Task: estimate the r²SCAN result for the interface between crystalline CdTi and amorphous HfO2, with 2 interfacial O atoms per nm² (remark: a learned potential made the glass; this method failed its lab check).
Answer: Φm,eff 3.790 eV

Q: What does r²SCAN give for largely disordered Tl3Pt on amorphous ZrO2 with 7 O/nm² between them (remark: a learned potential made the glass; this method failed its lab check)?
A: The Φm,eff is 5.560 eV.

Q: What does r²SCAN give for the interface between crystalline V3ZrC4 and amorphous Al2O3 (remark: a learned potential made the glass; this method failed its lab check)?
A: The Φm,eff is 4.126 eV.

Task: estimate the r²SCAN result for the interface between Zn and amorphous HfO2 (remark: a learned potential made the glass; this method failed a lab check: effective work function on HfO₂).
Answer: Φm,eff 3.869 eV

Q: What does r²SCAN give for the interface between crystalline Nb3ZrN4 and amorphous ZrO2, with 4.5 interfacial O atoms per nm² (remark: a learned potential made the glass; this method failed its lab check)?
A: The Φm,eff is 4.444 eV.

Q: What does r²SCAN give for Nb3Cu on amorphous HfO2 (remark: a learned potential made the glass; this method failed a lab check: effective work function on HfO₂)?
A: The Φm,eff is 3.762 eV.

Q: What does r²SCAN give for the interface between crystalline Hf3ZrN4 and amorphous Al2O3, with 7 interfacial O atoms per nm² (remark: a learned potential made the glass; this method failed its lab check)?
A: The Φm,eff is 4.408 eV.

Task: estimate the r²SCAN result for the interface between crystalline HfZrN2 and amorphous ZrO2, with 7 interfacial O atoms per nm² (remark: a learned potential made the glass; this method failed its lab check).
Answer: Φm,eff 3.935 eV

Q: What does r²SCAN give for the interface between Cu3W and amorphous ZrO2 (remark: a learned potential made the glass; this method failed a lab check: effective work function on HfO₂)?
A: The Φm,eff is 4.036 eV.

Task: estimate the r²SCAN result for the interface between Ni3Ti and amorphous SiO2 (remark: a learned potential made the glass).
Answer: Φm,eff 4.093 eV, work function of the metal surface exposed by separating the interface 4.129 eV and W_sep (unrelaxed) 1.255 J/m^2

Task: estimate the r²SCAN result for the interface between crystalline NiPd and amorphous HfSiO4, with 7 interfacial O atoms per nm² (remark: a learned potential made the glass; this method failed its lab check).
Answer: Φm,eff 5.994 eV

Q: What does r²SCAN give for the interface between crystalline Ru3Al and amorphous ZrO2, with 4.5 interfacial O atoms per nm² (remark: a learned potential made the glass; this method failed its lab check)?
A: The Φm,eff is 4.599 eV.

Task: estimate the r²SCAN result for the interface between crystalline WAlN2 and amorphous ZrO2, with 2 interfacial O atoms per nm² (remark: a learned potential made the glass; this method failed its lab check).
Answer: Φm,eff 3.698 eV

Q: What does r²SCAN give for the interface between ScW and amorphous SiO2 (remark: a learned potential made the glass)?
A: The Φm,eff is 3.343 eV, the work function of the metal surface exposed by separating the interface is 3.040 eV and the W_sep (unrelaxed) is 3.287 J/m^2.

Task: estimate the r²SCAN result for the interface between Tc3Ir and amorphous Al2O3 (remark: a learned potential made the glass; this method failed a lab check: effective work function on HfO₂).
Answer: Φm,eff 4.426 eV

Q: What does r²SCAN give for the interface between Tl3Fe and amorphous Al2O3 (remark: a learned potential made the glass; this method failed a lab check: effective work function on HfO₂)?
A: The Φm,eff is 3.828 eV.

Task: estimate the r²SCAN result for largely disordered AlZr on amorphous HfO2 with 7 O/nm² between them (remark: a learned potential made the glass; this method failed its lab check).
Answer: Φm,eff 3.464 eV

Q: What does r²SCAN give for Mn3Hf on amorphous SiO2 (remark: a learned potential made the glass)?
A: The Φm,eff is 3.940 eV, the work function of the metal surface exposed by separating the interface is 3.589 eV and the W_sep (unrelaxed) is 2.483 J/m^2.

Q: What does r²SCAN give for the interface between Al3Ba and amorphous Al2O3 (remark: a learned potential made the glass; this method failed a lab check: effective work function on HfO₂)?
A: The Φm,eff is 3.314 eV.

Task: estimate the r²SCAN result for the interface between largely disordered PtSc and amorphous Al2O3, with 2 interfacial O atoms per nm² (remark: a learned potential made the glass; this method failed its lab check).
Answer: Φm,eff 3.534 eV

Task: estimate the r²SCAN result for the interface between Mg3Mo and amorphous HfSiO4 (remark: a learned potential made the glass; this method failed a lab check: effective work function on HfO₂).
Answer: Φm,eff 3.776 eV

Q: What does r²SCAN give for the interface between largely disordered AlPt and amorphous ZrO2, with 2 interfacial O atoms per nm² (remark: a learned potential made the glass; this method failed its lab check)?
A: The Φm,eff is 3.873 eV.

Task: estimate the r²SCAN result for the interface between crystalline HfWN2 and amorphous HfO2, with 4.5 interfacial O atoms per nm² (remark: a learned potential made the glass; this method failed its lab check).
Answer: Φm,eff 4.322 eV

Task: estimate the r²SCAN result for the interface between Al3La and amorphous HfO2 (remark: a learned potential made the glass; this method failed a lab check: effective work function on HfO₂).
Answer: Φm,eff 3.362 eV